DFT results

Crystal & Space group & System & Theory & Remark & Result \\
\hline
cubic Rb2NiF6 & Fm-3m & (001)-plane biaxial strain: +1% & DFT-PBEsol & - & energy relative to the unstrained cell 0.024 meV/atom; mean in-plane stress, positive in tension 0.335 GPa \\
cubic MnTe & Fm-3m & (111)-plane biaxial strain: +1.5% & DFT-PBE & not the ground state; doubtful: it includes the strain energy of another functional's geometry & energy relative to the unstrained cell -5.884 meV/atom \\
tetragonal ordered Ba0.5Sr0.5ZrO3 & P4/mmm & (001)-plane biaxial strain: -1.5% & PET-MAD-S 1.6 (machine-learned potential) & - & energy relative to the unstrained cell 7.739 meV/atom; mean in-plane stress, positive in tension -5.886 GPa \\
rhombohedral GeSi13 & R3m & (0001)-plane biaxial strain: +1.2% & DFT-PBEsol & - & energy relative to the unstrained cell 3.774 meV/atom; mean in-plane stress, positive in tension 2.463 GPa \\
trigonal Se & P3_121 & (0001)-plane biaxial strain: +3% & PBE+D3(BJ) & - & energy relative to the unstrained cell 3.421 meV/atom; mean in-plane stress, positive in tension 0.772 GPa \\
cuprite Cu2O & - & ε_[111] = -3%, uniaxial & PET-OMat-S (machine-learned potential) & - & energy relative to the unstrained cell 0.143 meV/atom; uniaxial stress, positive in tension -0.069 GPa \\
rutile MgF2 & P4_2/mnm & (001)-plane biaxial strain: -1.5% & PET-MAD-S 1.6 (machine-learned potential) & - & energy relative to the unstrained cell 3.104 meV/atom; mean in-plane stress, positive in tension -3.128 GPa \\
β-SiBr4 & - & ε_[001] = -0.75%, uniaxial & PET-MAD-S 1.6+D3(BJ) (machine-learned potential) & - & energy relative to the unstrained cell 0.060 meV/atom; uniaxial stress, positive in tension -0.080 GPa \\
TiSeTe & - & sheet, +1% uniaxial strain along a shortest lattice vector & MACE-MPA-0 (machine-learned potential) & - & energy relative to the unstrained cell 0.618 meV/atom; uniaxial stress, positive in tension 0.509 N/m \\
KNbO3 & Pm-3m & +2.25% biaxial strain in the (001) plane, other dimensions held & LAK & - & energy relative to the unstrained cell 17.23 meV/atom; mean in-plane stress, positive in tension 9.379 GPa \\
Ruddlesden-Popper Ba2SnO4 & - & (001)-plane biaxial strain: -2.4% & DFT-PBE & - & energy relative to the unstrained cell 11.96 meV/atom; mean in-plane stress, positive in tension -4.821 GPa \\
tetragonal Sr2HfSnO6 & I4/m & ε_[110] = -3%, uniaxial & DFT-PBE & - & energy relative to the unstrained cell 9.836 meV/atom; uniaxial stress, positive in tension -7.526 GPa \\
monoclinic Pb3Se2Te & C2/m & +2% biaxial strain parallel to (001), zero out-of-plane strain & GFN1-xTB (tight binding) & - & energy relative to the unstrained cell 13.92 meV/atom; mean in-plane stress, positive in tension 3.918 GPa \\
rhombohedral MnFeCo3Ni3 & R-3m & (0001)-plane biaxial strain: +0.8% & MEAM (force field) & - & energy relative to the unstrained cell 1.532 meV/atom; mean in-plane stress, positive in tension 2.695 GPa \\
Bi2Te3 & - & freestanding sheet, +1% in-plane biaxial strain & DFT-PBEsol & - & energy relative to the unstrained cell 1.146 meV/atom; mean in-plane stress, positive in tension 0.688 N/m \\
cubic Si7C & P-43m & ε_[001] = +2%, uniaxial & PET-OMAD-S (machine-learned potential) & - & energy relative to the unstrained cell 2.563 meV/atom; uniaxial stress, positive in tension 2.422 GPa \\
tetragonal HfGeO4 & I4_1/a & ε_[100] = -1%, uniaxial & DFT-PBE & - & energy relative to the unstrained cell 1.092 meV/atom; uniaxial stress, positive in tension -3.101 GPa \\
tetragonal ordered CuIn0.5Ga0.5Te2 & I-4 & ε_[001] = -1.5%, uniaxial & DFT-PBEsol & - & energy relative to the unstrained cell 0.848 meV/atom; uniaxial stress, positive in tension -0.604 GPa \\
β-SiC & - & ε_[110] = +1%, uniaxial & PET-MAD-S 1.6 (machine-learned potential) & - & energy relative to the unstrained cell 1.416 meV/atom; uniaxial stress, positive in tension 4.238 GPa \\
hexagonal InS & P-6m2 & (0001)-plane biaxial strain: -1.5% & DFT (LDA) & - & energy relative to the unstrained cell 3.638 meV/atom; mean in-plane stress, positive in tension -1.595 GPa \\
orthorhombic ordered Ge0.5Si0.5O2 & Cmmm & +1.6% biaxial strain parallel to (001), zero out-of-plane strain & rigid-ion Morse (force field) & - & energy relative to the unstrained cell 8.230 meV/atom; mean in-plane stress, positive in tension 8.802 GPa \\
InGaBi2 & R3m & -0.8% biaxial strain in the (0001) plane & PET-MAD-S 1.6 (machine-learned potential) & - & energy relative to the unstrained cell 1.148 meV/atom; mean in-plane stress, positive in tension -0.656 GPa \\
tetragonal ordered Ba0.5Ca0.5TiO3 & P4/mmm & +2% uniaxial deformation along [001], cell otherwise fixed & r²SCAN+SOC & - & energy relative to the unstrained cell 4.770 meV/atom; uniaxial stress, positive in tension 6.104 GPa \\
Al2PAs & R3m & -0.5% uniaxial strain along [1-100] & DFT-PBEsol & - & energy relative to the unstrained cell 0.202 meV/atom; uniaxial stress, positive in tension -0.568 GPa \\
trigonal ordered Ge0.25Si0.75 & P3m1 & ε_[0001] = +1.6%, uniaxial & GFN1-xTB (tight binding) & - & energy relative to the unstrained cell 2.547 meV/atom; uniaxial stress, positive in tension 2.241 GPa \\
cubic SnSe2O6 & Pa-3 & ε_[001] = +1.5%, uniaxial & PET-MAD-S 1.6 (machine-learned potential) & - & energy relative to the unstrained cell 0.338 meV/atom; uniaxial stress, positive in tension 0.457 GPa \\
monoclinic ordered Ga0.5Al0.5P & Cm & (001)-plane biaxial strain: +0.8% & DFT-PBE & - & energy relative to the unstrained cell 1.334 meV/atom; mean in-plane stress, positive in tension 1.203 GPa \\
trigonal LiNbO3 & - & ε_[1-100] = -2%, uniaxial & MACE-MPA-0+D3(BJ) (machine-learned potential) & - & energy relative to the unstrained cell 2.134 meV/atom; uniaxial stress, positive in tension -3.259 GPa \\
PbBr2 & - & freestanding sheet, +4.8% in-plane biaxial strain & PET-OMat-S (machine-learned potential) & - & energy relative to the unstrained cell 15.23 meV/atom; mean in-plane stress, positive in tension 0.806 N/m \\
ordered W0.25Mo0.75O3 & - & freestanding sheet, in-plane uniaxial ε = +2%, ⊥ shortest lattice translation & DFT-PBEsol & - & energy relative to the unstrained cell 3.612 meV/atom; uniaxial stress, positive in tension 3.869 N/m \\
h-BN & P63/mmc & +0.8% uniaxial strain along [11-20] & GFN1-xTB (tight binding) & - & energy relative to the unstrained cell 1.396 meV/atom; uniaxial stress, positive in tension 6.086 GPa \\
monoclinic ordered Ta1.5Nb0.5O5 & Pm & +1.5% shear, axes [100] and [001] & DFT-PBE & - & energy relative to the unstrained cell 0.560 meV/atom; shear stress 0.838 GPa \\